Simulation summary

compound  space group  system  functional  result
LaYIr2Zn  Pmmn, orthorhombic  P = 4.5 GPa  r²SCAN  longest Ir–neighbour distance in the first coordination sphere 3.057 Å; volumetric strain -3.463 %
Y7Ir2Te2  Imm2, orthorhombic  biaxial ε_∥ = +0.5%, (010) plane  r²SCAN  longest Ir–neighbour distance in the first coordination sphere 3.107 Å; (010) out-of-plane strain -0.434 %
Nb2Ru3IrCo2  Pmm2, orthorhombic  P = 10 GPa  r²SCAN  longest Ir–neighbour distance in the first coordination sphere 2.734 Å; volumetric strain -3.216 %
Nb5Ir7  Pmm2, orthorhombic  -  r²SCAN  longest Ir–neighbour distance in the first coordination sphere 2.922 Å
Ir7Al3  C2/m, monoclinic  biaxial ε_∥ = -2%, (010) plane  r²SCAN  longest Ir–neighbour distance in the first coordination sphere 3.038 Å; (010) out-of-plane strain 1.837 %
Fe5Ir  Cmmm, orthorhombic  P = 2.5 GPa  GGA-PBEsol  longest Ir–neighbour distance in the first coordination sphere 2.493 Å; volumetric strain -1.171 %
Ir3Fe  Cmcm, orthorhombic  biaxial ε_∥ = +1%, (001) plane  GGA-PBEsol  longest Ir–neighbour distance in the first coordination sphere 2.775 Å; (001) out-of-plane strain -0.738 %
BaIr2Tl5  Immm  at 1.5 GPa  r²SCAN  longest Ir–neighbour distance in the first coordination sphere 2.900 Å; volumetric strain -2.649 %